Q: What does r2SCAN meta-GGA give for HoZn5 (space group No. 194)?
A: The density of states at the Fermi level is 0.25 per eV per atom.

Q: What does r2SCAN meta-GGA give for Nb4SnB2As (space group No. 187)?
A: The imaginary dielectric function ε2 (interband only) at 3 eV is 16 and the imaginary dielectric function ε2 (interband only) at 5 eV is 15.